Crystal; Space group; Theory; Remark; Effective mass of electrons [m₀]
Fr2PI3Br2; Cm; BEEF-vdW; doubtful; 0.72
CuRbTe; P6_3/mmc; r²SCAN; -; 0.14